crystal, case, theory, remark, quadrupole coupling C_Q of ⁶⁷Zn [MHz], field-gradient asymmetry η
amorphous InGaZnO4, "Zn atom (bonded to 4 O; 3.60 Å from the defect) at an O vacancy holding one H (charge -1; as H on metal; the missing O was bonded to 1 In, 1 Ga and 1 Zn; nearest metals Ga at 1.8 Å, Zn at 2.1 Å, In at 2.6 Å, Zn at 2.7 Å and Zn at 3.3 Å)", r2SCAN, "such values missed their lab check; a learned potential made the glass; it may ionize in a larger cell; metals trap two of the electrons, and in HSE06 such forms are almost never as stable as charge +1; includes a lasting rearrangement of the glass", 17.4, 0.49